[RPBE//rev-vdW-DF2] the reaction Ru(acac)2(CO)2* → Ru(acac)2(CO)* + CO* on Ru(0001) precovered with 12.6 Si per nm², 1.59 nm² cell, acac: acetylacetonate (remark: the layer has a lower arrangement that the search missed; the search may have missed a lower arrangement of the layer; DFT didn't follow the whole path; it binds differently on the clean surface): transition-state energy relative to that on the clean surface, both referenced to the gas phase = 1.64 eV
[RPBE//rev-vdW-DF2] surface reaction MoOF3_ads → MoOF2_ads + F_ads on Mo(110) with 10.7 × 10¹⁴ cm⁻² of preadsorbed O, slab area 1.12 × 10⁻¹⁴ cm² per cell (remark: the layer has a lower arrangement that the search missed; the layer rearranges into a higher form than its reference, and a lower one may exist; the clean surface was searched harder than the layer): transition-state energy relative to that on the clean surface, both referenced to the gas phase = 2.35 eV
[r2SCAN+rVV10//rev-vdW-DF2] reaction Ir(MeCp)(cod)* → Ir(cyclo[C(CH2)CHCHCHCH])(cod)* + H* on Ir(111) precovered with 1.2 (MeCp) per nm², 1.61 nm² cell, cod: 1,5-cyclooctadiene (remark: the same calculation in rev-vdW-DF2 missed its lab check on clean surfaces' barriers; it binds differently on the clean surface): transition-state energy relative to that on the clean surface, both referenced to the gas phase = 0.44 eV
[optB88-vdW//rev-vdW-DF2] reaction RhCp(CO)2* → Rh(CO)2* + (Cp)* on Rh(111) precovered with 10.2 O per nm², slab area 1.57 × 10⁻¹⁴ cm² per cell (remark: the same calculation in rev-vdW-DF2 missed its lab check on clean surfaces' barriers; the barrier may be far too high, as the path may not begin at the reactant's lowest pose; DFT didn't follow the whole path; the clean surface's value is doubtful; it binds differently on the clean surface): transition-state energy relative to that on the clean surface, both referenced to the gas phase = 3.14 eV
[r2SCAN+rVV10//rev-vdW-DF2] the reaction OH* → H* + O* on Si-terminated tetragonal MoSi2(112) precovered with 7.3 O per nm², 1.24 nm² cell (remark: the same calculation in rev-vdW-DF2 missed its lab check on clean surfaces' barriers; the layer has a lower arrangement that the search missed; the surface itself rearranges; counts from the reactant's rearranged layer; may include a further rebuilding of the surface): transition-state energy relative to that on the clean surface, both referenced to the gas phase = -1.47 eV